Calculated properties

## monolayer GeS (SnS type), at +2% strain along the armchair axis with the other axis held, uniform polarization reversal at fixed lattice, s is the path length over all atoms
r2SCAN+rVV10 results
remark: not checked against measurements
energy at s = 0.24 Å relative to the initial state: 127.7 meV per 4-atom cell
energy at s = 0.43 Å relative to the initial state: 394.4 meV per 4-atom cell
energy at s = 0.74 Å relative to the initial state: 669.8 meV per 4-atom cell
energy at s = 1.26 Å relative to the initial state: 283.6 meV per 4-atom cell
energy at s = 1.58 Å relative to the initial state: 255.3 meV per 4-atom cell